Simulation summary

[r2SCAN+rVV10] SrTiN2 (P4/nmm) (remark: without LO-TO splitting): top zone-centre optical mode = 828 1/cm